NiO4Se [Cmcm, No. 63], start: HSE06 | spin-polarised G₀W₀@HSE06 (with r2SCAN+U's spin-orbit coupling added) | SOC-corrected G₀W₀ bandgap (HSE06 starting point) 5.66 eV | conduction band edge spin splitting (HSE06+G0W0 with SOC) 0.00 eV | separation between the CBM and the lowest empty d state in spin-orbit-corrected one-shot GW starting from HSE06 0.64 eV